DFT results

Crystal, Symmetry, Case, Theory, Remark, Result
diplatinum silicide, I4/mmm, "cleavage along the (110) plane, cut between atomic planes 1.39 Å apart, with Pt outermost on one side and Si on the other", r2SCAN, -, unrelaxed E_sep (opening δ = 0.15 Å) 0.162 J m-2; unrelaxed E_sep (opening δ = 0.3 Å) 0.549 J m-2; unrelaxed E_sep (opening δ = 0.38 Å) 0.799 J m-2; unrelaxed E_sep (opening δ = 0.45 Å) 1.018 J m-2; unrelaxed E_sep (opening δ = 0.6 Å) 1.470 J m-2; unrelaxed E_sep (opening δ = 0.8 Å) 2.017 J m-2
β-gallium oxide, -, "tungsten at the gallium position (W_Ga), octahedral Ga site, charge +2, 1 unpaired electron, no free-carrier scattering, 1e20 defects/cm³", HSE06 (partly with r²SCAN force constants) + T-matrix and Boltzmann transport, the same calculation in r2SCAN missed its lab check on dopants that give free carriers; leaves out scattering by the defect's spin or reorientation; the longest shear waves are probably too slow, mean rate of pure mass-difference scattering of phonons by defects at 1 THz 0.25 ns⁻¹
CH3CH(CH3)OH(ads) → CH3C(CH3)OH(ads) + H(ads) on acetylacetonate-covered Ir(111) (3.1 ligands/nm²), -, "1.61 nm² cell, acac: acetylacetonate", optB88-vdW//rev-vdW-DF2, "the same calculation in rev-vdW-DF2 missed its lab check on clean surfaces' barriers; the layer has a lower arrangement that the search missed; the layer rearranges into a higher form than its reference, and a lower one may exist; the search may have missed a lower arrangement of the layer; a lower path, on which other bonds change too, may exist; the barrier may be too low, as DFT didn't follow the whole path", Ea from the adsorbed reactant 1.90 eV; ETS relative to the gas-phase reactant 1.35 eV
"Ti(OH)3–OTi(OH)3 + H2O (aqueous Ti–O cleavage, TiO2 cluster model)", -, "no further explicit waters, etchant at 1 mol/L, hydrolysis", ωB97M-V/C-PCM//B3LYP-D4, "this method missed its lab check; includes the metal's uptake of water; the metal may hold too few waters; forms with a further bridge, which can be much lower, were left out", Gibbs free energy of association of the separated reactants into the reactant complex at 25 °C -0.5 kJ/mol; free energy barrier to Ti–O bond breaking measured from the isolated reactants at 25 °C 44.3 kJ/mol; Gibbs energy ΔG of the post-reactive complex relative to the reactants at infinite separation (25 °C) 40.5 kJ/mol
Ag adatom on Rh(110), -, -, r²SCAN+rVV10, this method missed its lab check on barriers; the slab's magnetism may be an artefact, lowest-barrier direction's hop activation energy 0.425 eV; activation energy for adatom hopping in the second easiest direction 1.011 eV; adatom–substrate atom exchange barrier 0.976 eV
an As vacancy near the interface of pseudomorphic In0.5Al0.5As on In0.5Ga0.5As(001), -, "0.7 Å into the In0.5Ga0.5As from interface 1, at a site bonded to 1 Al + 1 Ga + 2 In", HISS, one site in one model; one charge is only metastable; the same calculation in HSE06 missed its lab check, Fermi level position above the In0.5Ga0.5As VBM where the stable charge state changes between +3 and +1 -0.13 eV; Fermi level position above the In0.5Ga0.5As VBM where the stable charge state changes between +2 and +1 -0.41 eV; Fermi level position above the In0.5Ga0.5As VBM where the stable charge state changes between +1 and 0 0.98 eV; Fermi level position above the In0.5Ga0.5As VBM where the stable charge state changes between +1 and -1 0.98 eV; Fermi level position above the In0.5Ga0.5As VBM where the stable charge state changes between 0 and -1 0.98 eV; Fermi level position above the In0.5Ga0.5As VBM where the stable charge state changes between -1 and -2 1.43 eV
a Si dangling bond (backed by two O and one Si) with added Cl near the interface of SiO2 on Si(111), -, 1.4 Å into the amorphous SiO2 from interface 1, r2SCAN, "one site in one model; the site was built around H, so may be tight; a lower structure may be missing; not checked against measurements", "energy required to remove the Cl atom to a free neutral atom at fixed defect charge 0 4.72 eV; dissociation energy to release a free Cl atom with the Fermi level at the VBM of Si (positive if bound) 4.39 eV; energy gained on binding a free chlorine atom when the Fermi level lies at silicon mid-gap 4.72 eV; Cl detachment energy to a free atom (electron chemical potential at the Si conduction band bottom, positive if bound) 4.72 eV"
fourth transition state in the aqueous cleavage of the B-N bond of B(NH2)(OH)-NHB(NH2)2 (a cluster model of boron nitride) by HF, -, "3 further explicit waters, etchant at 1 mol/L, associative path; at this point: B-N breaks", ωB97M-V/SMD//B3LYP-D4, -, B–N(leaving group) Wiberg bond index 0.24; IAO charge on the central B atom 0.94 e; q_IAO(leaving N) -0.78 e